Computed values

1. PbCdSTe (space group R3m, #160): MS1 electron effective mass 0.38 m₀